crystal & system & theory & result \\
\hline
gaseous SiMeBr3⁺ & doublet, cation of: tribromo(methyl)silane & ωB97X-D3(BJ) & Hirshfeld charge on the Si atom 0.38 e; Hirshfeld charge on the methyl ligand 0.08 e; least positive Hirshfeld charge on one Br atom 0.08 e; most positive Hirshfeld charge on one Br atom 0.23 e; Hirshfeld spin population on the Si atom 0.01; Hirshfeld spin population on the methyl ligand 0.00 \\
gaseous Si(SH)2 & name: bis(sulfanyl)silicon & ωB97X-D3(BJ) & Hirshfeld charge on the Si atom 0.14 e; Hirshfeld charge on each sulfanyl ligand -0.07 e \\
gaseous SiF4(py) & name: tetrafluoro(pyridine)silicon & ωB97X-D3(BJ) & Hirshfeld charge on the Si atom 0.55 e; least positive Hirshfeld charge on one F atom -0.24 e; most positive Hirshfeld charge on one F atom -0.21 e; Hirshfeld charge on the pyridine ligand 0.30 e \\
gaseous SiO(OH)⁺ & singlet, cation of: hydroxooxosilicon & ωB97X-D3(BJ) & Hirshfeld charge on the Si atom 1.14 e; Hirshfeld charge on the lone O on the central Si -0.26 e; Hirshfeld charge on the hydroxo ligand 0.12 e \\
gaseous SiCl2(PH3)⁺ & doublet, cation of: dichloro(phosphine)silicon & ωB97X-D3(BJ) & Hirshfeld charge on the Si atom 0.37 e; Hirshfeld charge on each Cl atom 0.01 e; Hirshfeld charge on the phosphine ligand 0.61 e; Hirshfeld spin population on the Si atom 0.65; Hirshfeld spin population on each Cl atom 0.11; Hirshfeld spin population on the phosphine ligand 0.12 \\
gaseous SiClBrI2⁺ & doublet, rearranged, cation of: bromochlorodiiodosilane & ωB97X-D3(BJ) & Hirshfeld charge on the Si atom 0.29 e; Hirshfeld charge on the Cl atom 0.02 e; Hirshfeld charge on the Br atom 0.08 e; Hirshfeld charge on each I atom 0.31 e; Hirshfeld spin population on the Si atom 0.01; Hirshfeld spin population on the Cl atom 0.00 \\
gaseous SiMe2(NH2)2 & name: diaminodimethylsilane & ωB97X-D3(BJ) & Hirshfeld charge on the Si atom 0.43 e; Hirshfeld charge on each methyl ligand -0.10 e; Hirshfeld charge on each amido ligand -0.11 e \\
gaseous Si(NMe2)3(NEtMe)⁺ & doublet, cation of: tris(dimethylamino)(ethylmethylamino)silane & ωB97X-D3(BJ) & Hirshfeld charge on the Si atom 0.49 e; least positive Hirshfeld charge on one dimethylamido ligand 0.00 e; most positive Hirshfeld charge on one dimethylamido ligand 0.03 e; Hirshfeld charge on the ethylmethylamido ligand 0.47 e; Hirshfeld spin population on the Si atom 0.02; lowest Hirshfeld spin population on one dimethylamido ligand 0.01 \\
gaseous SiH2(thf)⁺ & doublet, cation of: dihydrido(tetrahydrofuran)silicon & ωB97X-D3(BJ) & Hirshfeld charge on the Si atom 0.45 e; Hirshfeld charge on each lone H on the central Si -0.03 e; Hirshfeld charge on the tetrahydrofuran ligand 0.60 e; Hirshfeld spin population on the Si atom 0.79; Hirshfeld spin population on each lone H on the central Si 0.06; Hirshfeld spin population on the tetrahydrofuran ligand 0.08 \\
gaseous SiF3(SH)⁺ & doublet, cation of: trifluoro(sulfanyl)silane & ωB97X-D3(BJ) & Hirshfeld charge on the Si atom 0.72 e; Hirshfeld charge on each F atom -0.12 e; Hirshfeld charge on the sulfanyl ligand 0.63 e; Hirshfeld spin population on the Si atom 0.04; Hirshfeld spin population on each F atom 0.01; Hirshfeld spin population on the sulfanyl ligand 0.94 \\
gaseous SiMeCl3⁺ & doublet, cation of: trichloro(methyl)silane & ωB97X-D3(BJ) & Hirshfeld charge on the Si atom 0.46 e; Hirshfeld charge on the methyl ligand 0.33 e; Hirshfeld charge on each Cl atom 0.07 e; Hirshfeld spin population on the Si atom 0.15; Hirshfeld spin population on the methyl ligand 0.61; Hirshfeld spin population on each Cl atom 0.08 \\
gaseous SiMeEt⁺ & doublet, cation of: ethyl(methyl)silicon & ωB97X-D3(BJ) & Hirshfeld charge on the Si atom 0.70 e; Hirshfeld charge on the methyl ligand 0.12 e; Hirshfeld charge on the ethyl ligand 0.18 e; Hirshfeld spin population on the Si atom 0.72; Hirshfeld spin population on the methyl ligand 0.13; Hirshfeld spin population on the ethyl ligand 0.16 \\
gaseous Si(NMe2)3(OiPr) & name: tris(dimethylamino)(isopropoxy)silane & ωB97X-D3(BJ) & Hirshfeld charge on the Si atom 0.48 e; Hirshfeld charge on each dimethylamido ligand -0.11 e; Hirshfeld charge on the isopropoxo ligand -0.14 e \\
gaseous SiH2(nBu)⁺ & singlet, cation of: butyldihydridosilicon & ωB97X-D3(BJ) & Hirshfeld charge on the Si atom 0.57 e; Hirshfeld charge on each lone H on the central Si -0.02 e; Hirshfeld charge on the butyl ligand 0.46 e \\
gaseous Si(nBu)F2⁺ & singlet, cation of: butyldifluorosilicon & ωB97X-D3(BJ) & Hirshfeld charge on the Si atom 0.74 e; Hirshfeld charge on the butyl ligand 0.50 e; Hirshfeld charge on each F atom -0.12 e \\
gaseous SiCpCl & name: chloro(cyclopentadienyl)silicon & ωB97X-D3(BJ) & Hirshfeld charge on the Si atom 0.23 e; Hirshfeld charge on the cyclopentadienyl ligand -0.03 e; Hirshfeld charge on the Cl atom -0.20 e \\
gaseous SiF3I⁺ & doublet, cation of: trifluoroiodosilane & ωB97X-D3(BJ) & Hirshfeld charge on the Si atom 0.70 e; Hirshfeld charge on each F atom -0.12 e; Hirshfeld charge on the I atom 0.66 e; Hirshfeld spin population on the Si atom 0.03; Hirshfeld spin population on each F atom 0.00; Hirshfeld spin population on the I atom 0.96 \\
gaseous SiCl2(NHMe2) & name: dichloro(dimethylamine)silicon & ωB97X-D3(BJ) & Hirshfeld charge on the Si atom 0.10 e; Hirshfeld charge on each Cl atom -0.22 e; Hirshfeld charge on the dimethylamine ligand 0.34 e \\
gaseous SiH(NEt2)⁺ & doublet, cation of: (diethylamido)hydridosilicon & ωB97X-D3(BJ) & Hirshfeld charge on the Si atom 0.63 e; Hirshfeld charge on the lone H on the central Si 0.02 e; Hirshfeld charge on the diethylamido ligand 0.35 e; Hirshfeld spin population on the Si atom 0.76; Hirshfeld spin population on the lone H on the central Si 0.13; Hirshfeld spin population on the diethylamido ligand 0.11 \\
gaseous SiCl3(SH) & name: trichloro(sulfanyl)silane & ωB97X-D3(BJ) & Hirshfeld charge on the Si atom 0.31 e; Hirshfeld charge on each Cl atom -0.09 e; Hirshfeld charge on the sulfanyl ligand -0.03 e \\
gaseous SiO(OH)2⁻ & doublet, anion of: dihydroxooxosilicon & ωB97X-D3(BJ) & Hirshfeld charge on the Si atom 0.12 e; Hirshfeld charge on the lone O on the central Si -0.64 e; Hirshfeld charge on each hydroxo ligand -0.25 e; Hirshfeld spin population on the Si atom 0.69; Hirshfeld spin population on the lone O on the central Si 0.12; Hirshfeld spin population on each hydroxo ligand 0.09 \\
gaseous SiHCl2I⁺ & doublet, cation of: dichloroiodosilane & ωB97X-D3(BJ) & Hirshfeld charge on the Si atom 0.41 e; Hirshfeld charge on the H atom 0.00 e; Hirshfeld charge on each Cl atom 0.03 e; Hirshfeld charge on the I atom 0.53 e; Hirshfeld spin population on the Si atom 0.01; Hirshfeld spin population on the H atom 0.00 \\
gaseous SiEt3⁺ & singlet, cation of: triethylsilicon & ωB97X-D3(BJ) & Hirshfeld charge on the Si atom 0.67 e; Hirshfeld charge on each ethyl ligand 0.11 e \\
gaseous SiF3(StBu) & name: (tert-butanethiolato)trifluorosilane & ωB97X-D3(BJ) & Hirshfeld charge on the Si atom 0.52 e; Hirshfeld charge on each F atom -0.18 e; Hirshfeld charge on the tert-butanethiolato ligand 0.03 e \\
gaseous SiF3(OPh)⁺ & doublet, cation of: trifluoro(phenoxy)silane & ωB97X-D3(BJ) & Hirshfeld charge on the Si atom 0.73 e; least positive Hirshfeld charge on one F atom -0.15 e; most positive Hirshfeld charge on one F atom -0.14 e; Hirshfeld charge on the phenoxo ligand 0.71 e; Hirshfeld spin population on the Si atom 0.01; Hirshfeld spin population on each F atom 0.00 \\
gaseous Si(NEt2) & name: (diethylamido)silicon & ωB97X-D3(BJ) & Hirshfeld charge on the Si atom 0.04 e; Hirshfeld charge on the diethylamido ligand -0.04 e; Hirshfeld spin population on the Si atom 0.87; Hirshfeld spin population on the diethylamido ligand 0.13 \\
gaseous SiF2I2⁺ & doublet, cation of: difluorodiiodosilane & ωB97X-D3(BJ) & Hirshfeld charge on the Si atom 0.52 e; Hirshfeld charge on each F atom -0.13 e; Hirshfeld charge on each I atom 0.36 e; Hirshfeld spin population on the Si atom 0.01; Hirshfeld spin population on each F atom 0.00; Hirshfeld spin population on each I atom 0.50 \\
gaseous SiH(CF3) & name: hydrido(trifluoromethyl)silicon & ωB97X-D3(BJ) & Hirshfeld charge on the Si atom 0.29 e; Hirshfeld charge on the H atom -0.08 e; Hirshfeld charge on the trifluoromethyl ligand -0.20 e \\
gaseous SiF2(NEt2)⁺ & singlet, cation of: (diethylamido)difluorosilicon & ωB97X-D3(BJ) & Hirshfeld charge on the Si atom 0.87 e; Hirshfeld charge on each F atom -0.10 e; Hirshfeld charge on the diethylamido ligand 0.33 e \\
gaseous SiMe2(iBu) & name: isobutyldimethylsilicon & ωB97X-D3(BJ) & Hirshfeld charge on the Si atom 0.27 e; Hirshfeld charge on each methyl ligand -0.09 e; Hirshfeld charge on the isobutyl ligand -0.08 e; Hirshfeld spin population on the Si atom 0.73; Hirshfeld spin population on each methyl ligand 0.08; Hirshfeld spin population on the isobutyl ligand 0.10 \\
gaseous SiCl2(OMe)⁻ & singlet, anion of: dichloro(methoxo)silicon & ωB97X-D3(BJ) & Hirshfeld charge on the Si atom 0.00 e; Hirshfeld charge on each Cl atom -0.34 e; Hirshfeld charge on the methoxo ligand -0.32 e \\
gaseous Si(OH)(OMe)3⁺ & doublet, cation of: hydroxytrimethoxysilane & ωB97X-D3(BJ) & Hirshfeld charge on the Si atom 0.64 e; Hirshfeld charge on the hydroxo ligand -0.06 e; least positive Hirshfeld charge on one methoxo ligand -0.01 e; most positive Hirshfeld charge on one methoxo ligand 0.41 e; Hirshfeld spin population on the Si atom 0.01; Hirshfeld spin population on the hydroxo ligand 0.00 \\